First-principles data

At the HSE level, Rb2MgSe2O6 (space group R-3m) shows a theoretical band gap of 6.11 eV.
According to r2SCAN+rVV10, SnCrS3 (space group R-3) has a Cr-site μ_spin magnitude (incl. SOC) of 2.74 μB.
At the HSE level, BaFe2S3 (space group Pm) shows a theoretical minimum direct band gap of 2.15 eV.
According to r2SCAN shifted to the HSE06 gap, Rb2HfSi2O7 (space group P21/m) has an index of refraction at 29° to the a-axis for a wavelength of 589 nm of 1.68, a real part of the refractive index for E ∥ b at 589 nm of 1.71 and a refractive index at 46° from [001] at a wavelength of 589 nm of 1.72.
At the r²SCAN level, RbLiCuF6 (space group Imma) shows a Li NQCC (absolute value) of 0.256 MHz, a highest ν_NQR(Li) of 0.128 MHz, an electric field gradient Vzz at Cu of -3.37 ×10²¹ V/m², an electric field gradient asymmetry η at the copper nucleus of 0.18, a Cu NQCC (absolute value) of 17.9 MHz and a highest ν_NQR(Cu) of 9.02 MHz.
At the r2SCAN+rVV10 level, InTl2NaI4 (space group P2/m) shows an electron effective mass of 0.31 m0.
According to r2SCAN+rVV10, Tl2SnTe3 (space group Pnma) has a thallium 6s occupation number per atom of 1.9, a band center ε_6s − E_VBM of occupied Tl states of -4.87 eV, a thallium 6p occupation number per atom of 1.1, a tin 5s occupation number per atom of 1.4, a band center ε_5s − E_VBM of occupied Sn states of -7.86 eV and a tin 5p occupation number per atom of 2.2.
At the r2SCAN+rVV10 level, SrSe2F10 (space group C2/c) shows a stiffness coefficient c11 of 39.0 GPa, a stiffness coefficient c12 of 22.8 GPa, a stiffness coefficient c13 of 17.6 GPa, a stiffness coefficient c22 of 84.5 GPa, a stiffness coefficient c23 of 28.8 GPa and a stiffness coefficient c33 of 46.6 GPa.
At the r²SCAN level, Ir4Al8B (space group I41/acd) shows an electric field gradient Vzz at B of 2.63 ×10²¹ V/m², an electric field gradient asymmetry η at the boron nucleus of 0.05, a B NQCC (absolute value) of 2.58 MHz and a highest ν_NQR(B) of 1.29 MHz.
At the r2SCAN+rVV10 level, GaGdBa2S5 (space group P-1) shows an energy separation to the next valence band of the same spin of 0.10 eV.
According to r²SCAN, Mg2InAl (space group I4/mmm) has a Re εr at 633 nm wavelength of -33 and an imaginary permittivity ε″ at 633 nm of 35.
According to r²SCAN, UNpO5 (space group C2/c) has a V/N of 16.1 Å³/atom.
According to r2SCAN+rVV10, MnCuYTe3 (space group Cmcm) has a K/G of 1.85, a P-wave velocity VP of 2.71 km s⁻¹, a transverse sound velocity of 1.52 km s⁻¹, an average elastic wave velocity vm of 1.69 km s⁻¹, a ΘD of 165 K and a theoretical minimum κL of 0.35 W/(m K).
At the HSE level, AlPt2Ti2Sb (space group I-42d) shows a theoretical minimum direct band gap of 1.46 eV, a theoretical fundamental gap including spin–orbit effects of 1.37 eV and a theoretical direct band gap with SOC of 1.37 eV.
According to r²SCAN, CrSb2O2Se3 (space group I4/mmm) has a Cr-site μ_spin magnitude (incl. SOC) of 2.99 μB.
At the r²SCAN level, Pd2BaSi4 (space group I4/mmm) shows a barium 5p occupation number per atom of 6.0, a normalized first moment of the occupied Ba 5p projected density of states about EF of -13.45 eV, a palladium 4d occupation number per atom of 9.3, a normalized first moment of the occupied Pd 4d projected density of states about EF of -4.04 eV, a silicon 3p occupation number per atom of 2.9 and a normalized first moment of the occupied Si 3p projected density of states about EF of -3.27 eV.
According to HSE, Rb3GaS3 (space group C2/m) has a theoretical band gap of 3.70 eV.
At the HSE level, cubic barium bismuthate (space group Fm-3m) shows a theoretical minimum direct band gap of 1.69 eV, a theoretical fundamental gap including spin–orbit effects of 0.26 eV and a theoretical direct band gap with SOC of 1.63 eV.
According to r²SCAN, Pt3RuCa2Ge4 (space group P-4m2) has a germanium 4p occupation number per atom of 3.0 and a normalized first moment of the occupied Ge 4p projected density of states about EF of -3.88 eV.
At the r²SCAN level, IrRh2Fe2Y2B4 (space group Fmmm) shows a mean Bader effective charge QB of Y of 1.76 e, a mean Bader effective charge QB of Fe of 0.24 e, a mean Bader effective charge QB of Rh of -0.78 e, a mean Bader effective charge QB of Ir of -1.21 e and a mean Bader effective charge QB of B of -0.31 e.
According to r2SCAN+U, CeTaO4 (cerium tantalate) (space group I41/a) has an electron effective mass of 24.00 m0.
According to r²SCAN, AgCo2La4 (space group Cmcm) has a lightness (L*) of 80, an a* of 1, a yellowness (b*) of 4 and a CIELAB chroma C* of 4.
According to r²SCAN, Al12Cu7Ba2 (space group P-6) has a V/N of 17.2 Å³/atom.
According to r²SCAN, Zn6ScY2 (space group P6/mmm) (remark: metallic, and in good metals electrons carry most of the heat) has a K/G of 1.53, a P-wave velocity VP of 4.92 km s⁻¹, a transverse sound velocity of 2.91 km s⁻¹, an average elastic wave velocity vm of 3.22 km s⁻¹, a ΘD of 359 K and a theoretical minimum κL of 0.84 W/(m K).